Simulation summary

According to r2SCAN molecular dynamics, one impact of a neutral 5 eV F atom on clean Cu(111) surface (normal impact on a slab at 0 K, aimed 0.1 Å away from the topmost Cu, with a top Cu atom 0.10 Å off the incident axis and another Cu, 2.1 Å deep, 1.36 Å off it) (remark: not checked against measurements; the total energy wasn't well conserved; one trajectory, not a mean) has an energy along the normal that the reflected F lacks to escape of 0.05 eV and a lateral kinetic energy of the reflected F (as it skims along the surface) of 0.23 eV.